Computed values

Formula, Space group, Functional, Bulk modulus K [GPa]
Ta7PtB8, #59, r2SCAN, 301
CaSn, #63, PBEsol, 42